First-principles data

Compound	Space group	Theory	Theoretical band gap [eV]
SnAgY2	#38	WC	0.00